Calculated properties

Si0.5Ge0.5(100) 2×1 with a single Cl bonded to each dimer atom, etch step (*Si)GeCl3 + Cl2(g) → *SiCl + GeCl4(g) (Cl2 breaking the last Ge-Si back bond; once the site has reacted with 2 Cl2), at a site where one Ge atom starts bonded to Cl at 2.17, Cl at 2.17, Cl at 2.17, Si at 2.52 Å, 1.22 nm² cell / r²SCAN+rVV10 (remark: includes the strain of a crowded layer; one random arrangement of the alloy) / change in zero-point energy from the separated reactants to the separated products: 0.02 eV
p(2×2) asymmetric-dimer reconstruction of bare Si(100), etch step (*Si)2(*SiBr)SiBr → (*Si)2SiBr2 + *Si (Br moving from its neighbour; once the site has reacted with 1 Br2), 1.18 nm² cell / r²SCAN+rVV10 (remark: other bonds change too; the product isn't quite the equation's) / zero-point correction to the reaction energy: -0.02 eV
amorphous Si3N4 with 4.3 F and 4.3 NH per nm², etch step (*N)SiF3 + F2(g) → *NF + SiF4(g) (F2 breaking the last Si-N back bond; once the site has reacted with 2 HF), at the Si that starts bonded to F at 1.57, F at 1.58, F at 1.58 and N at 1.67 Å, whose 1.67 Å bond breaks, 1.16 nm² cell / r²SCAN+rVV10 (remark: its edge-sharing tetrahedra may be unusually reactive; one patch of a glass that a learned potential made; one site of one small amorphous model; the surface is metastable, as it has a lower form) / change in zero-point energy from isolated reactants to isolated products: 0.02 eV
bare α-quartz SiO2(0001), closed by siloxane bridges, reaction SiMe3(NMe2) → SiMe3* + NMe2* (dissociative adsorption), 1.44 nm² cell / r²SCAN+rVV10 (remark: may be largely strain) / ZPE contribution to the overall reaction energy, from the separated reactants to the product: -0.02 eV
amorphous Ta2O5 with a surface OH density of 4.7 nm⁻², reaction O-H* + HfCl4 → O-HfCl3* + HCl (first ligand exchange), 1.27 nm² cell / r²SCAN+rVV10 (remark: one patch of a glass that a learned potential made; other bonds change too) / zero-point vibrational energy (ZPVE) correction to the energy of reaction, from separated reactants to separated products: -0.12 eV
Ge(100)-(2×1), with one H on each dimer atom, etch step (*Ge)GeH3 + H(g) → *Ge• + GeH4(g) (H• breaking the last Ge-Ge back bond; once the site has reacted with 2 H2), 1.28 nm² cell / r²SCAN+rVV10 (remark: may include the relief of strain in an etched pit) / change in zero-point energy from isolated reactants to isolated products: 0.16 eV
hydroxylated anatase TiO2(001) bearing 4.7 terminal OH groups per nm², etch step *Ti + *OH + HF(g) + HF(g) → *Ti-F + HF(g) + H2O(g) (HF turning OH into H2O, with a second HF as the proton's relay), 1.28 nm² cell / r²SCAN+rVV10 (remark: other bonds change too) / change in zero-point energy from the separated reactants to the separated products: 0.02 eV
Mo(110) bearing 8.0 terrace F per nm², etch step *MoF4 + *F → MoF5(g) (the Mo is an adatom, and takes F from the terrace), 1.12 nm² cell / r²SCAN+rVV10 (remark: the open-shell product is less sure) / zero-point correction to the reaction energy to the separated products: -0.02 eV
clean (001) facet of m-HfO2, etch step SF4(g) → F (on 1 Hf) + F (on 2 Hf) + SF2 (on 1 O) (SF4 breaking its S-F bond), 1.06 nm² cell / r²SCAN+rVV10 (remark: the surface is metastable, as it has a lower form) / ZPE(product) − ZPE(separated reactants): 0.03 eV
unpassivated W(110) surface, reaction MoF6 → MoF5* + F* (dissociative adsorption), 1.13 nm² cell / r²SCAN+rVV10 (remark: other bonds change too) / ZPE contribution to the overall reaction energy, from the separated reactants to the product: -0.04 eV
unpassivated Al(111) surface, reaction MoCl4* → MoCl3* + Cl* (further dissociation; following MoCl5 → MoCl4* + Cl*; the grafted Mo is bonded to four Al of the surface), 1.10 nm² cell / r²SCAN+rVV10 (remark: other bonds change too) / zero-point vibrational energy (ZPVE) correction to the reaction energy: 0.01 eV
clean Si(001)-2×1, strained by +3.0% in its plane, with its top layer of Sb, reaction 2 Sb (top layer) → Sb2(g) + a dimer vacancy (desorption of a group V dimer) at the two atoms of one dimer (bare Sb and bare Sb), 2.51 nm² cell / r²SCAN+rVV10 (remark: for the first to leave a perfect terrace) / zero-point energy correction to the reaction energy to the separated products: -0.08 eV
unpassivated Ru(0001) surface, reaction AlMe2(OiPr) → AlMe(OiPr)* + Me* (dissociative adsorption), 1.01 nm² cell / r²SCAN+rVV10 / ZPE contribution to the overall reaction energy, from the separated reactants to the product: -0.05 eV
clean In0.5Ga0.5As(001)-β2(2×4), reaction 2 As (top layer) → As2(g) + a dimer vacancy (desorption of a group V dimer) at the two atoms of one dimer (bare As and bare As), the dimer is a top one, 2.75 nm² cell / r²SCAN+rVV10 (remark: for the first to leave a perfect terrace; one random arrangement of the alloy) / zero-point energy correction to the reaction energy to the separated products: -0.04 eV
RuAl(110) with 1.0 Cl per nm² on its terrace, etch step *AlCl + *Cl → AlCl2(g) (the Al is an adatom, and takes Cl from the terrace), 1.00 nm² cell / r²SCAN+rVV10 (remark: r2SCAN+rVV10's magnetism here may be an artefact; the open-shell product is less sure) / zero-point correction to the reaction energy to the separated products: -0.04 eV
glassy AlN, reaction Al-N + HBr → Al-Br + H-N of one molecule with one Al-N bond, at one 1.86 Å bond picked for a low transition state, with the attacked Al bonded to 4 N, and the leaving N to 4 Al at angles of 86°, 107° and 162° to the bond / r²SCAN+rVV10 (remark: a learned potential made the glass; other bonds change too; the molecule falls apart with no barrier; the attacked bond doesn't fully break) / reaction-energy zero-point correction ΔZPE (free gas and pristine glass as reference): 0.16 eV
Nb(110) bearing 0.8 terrace F per nm², etch step *Nb + *F → NbF(g) (the Nb is an adatom, and takes F from the terrace), 1.23 nm² cell / r²SCAN+rVV10 (remark: the open-shell product is less sure) / zero-point correction to the reaction energy to the separated products: -0.05 eV
bare C54-TiSi2(001), etch step NF3(g) → 3 F (each on 1 Ti) + N (on 2 Si and 1 Ti) (NF3 breaking its N-F bond), 1.57 nm² cell / r²SCAN+rVV10 (remark: other bonds change too; the surface is metastable, as it has a lower form) / ZPE(product) − ZPE(separated reactants): -0.03 eV
Ir(111) bearing 1.0 terrace O per nm², etch step *IrO2 + *O → IrO3(g) (the Ir is an adatom, and takes O from the terrace), 1.02 nm² cell / r²SCAN+rVV10 (remark: the open-shell product is less sure) / zero-point correction to the reaction energy to the separated products: -0.04 eV
fluorinated monoclinic ZrO2(-111), with 18.0 F per nm², etch step *ZrF4 + HCl(g) → *ZrF4-Cl + H (on 1 O) (HCl splitting its H-Cl bond), at a site with one Zr that starts bonded to O at 1.97, O at 1.99, O at 2.24, F at 2.02, F at 2.07, F at 2.16 and F at 2.36 Å, 1.33 nm² cell / r²SCAN+rVV10 (remark: the product is barely a minimum; the surface is metastable, as it has a lower form) / ZPE(product) − ZPE(separated reactants): 0.16 eV
Ti(0001) bearing 0.8 terrace Br per nm², etch step *TiBr2 + *Br → TiBr3(g) (the Ti is an adatom, and takes Br from the terrace), 1.19 nm² cell / r²SCAN+rVV10 (remark: other bonds change too; r2SCAN+rVV10's magnetism here may be an artefact; the open-shell product is less sure) / zero-point correction to the reaction energy to the separated products: -0.03 eV
amorphous SiOCN containing 11 atomic percent hydrogen (modeled as Si40O40N18C10H14), reaction Si-O + HF → Si-F + H-O of one molecule with one Si-O bond, at one 1.62 Å bond picked as typical, with the attacked Si bonded to 3 O and 1 N, and the leaving O to 2 Si at an angle of 120° to the bond / r²SCAN+rVV10 (remark: the glass is a bond-switching model; the attacked bond doesn't fully break) / reaction-energy zero-point correction ΔZPE (free gas and pristine glass as reference): 0.10 eV
clean GaN(10-10), etch step (*N)2(*NCl)GaCl → the surface without it + GaCl(g) (GaCl leaving; once the site has reacted with 1 Cl2), 0.99 nm² cell / r²SCAN+rVV10 / zero-point correction to the reaction energy (to the separated products): -0.11 eV
Cl-covered NiAl(110) (4.3 Cl/nm² on the terrace), etch step *AlCl + *Cl → AlCl2(g) (the Al is an adatom, and takes Cl from the terrace), 0.92 nm² cell / r²SCAN+rVV10 (remark: the open-shell product is less sure) / zero-point correction to the reaction energy to the separated products: -0.04 eV